Simulation summary

## Zn$_3$Ga$_2$O$_6$ (R3m)
SevenNet-l3i5 (machine-learned potential) results
incompressibility: 155 GPa

## LiMg$_6$InO$_8$ (P4/mmm)
MACE-MPA-0 (machine-learned potential) results
VRH shear modulus G: 98.11 GPa
Hill-averaged Young's modulus: 241.1 GPa
elastic stiffness constant C$_{11}$: 255.6 GPa
elastic stiffness constant C$_{12}$: 101.0 GPa
elastic stiffness constant C$_{13}$: 96.11 GPa
elastic stiffness constant C$_{33}$: 236.1 GPa

## ordered In$_{0.125}$Ga$_{0.875}$P$_{0.125}$As$_{0.875}$ (Cm), +1% biaxial strain in the (001) plane
MACE-MPA-0+D3(BJ) (machine-learned potential) results
E$_{strain}$: 1.769 meV per atom
avg. in-plane stress (+ = tension): 1.197 GPa

## MnVNP (Cc), +1.6% biaxial strain in the (001) plane
PBEsol results
maximum distance from V to its first-shell neighbors: 2.094 Å
lattice strain perpendicular to the (001) planes: -1.617 %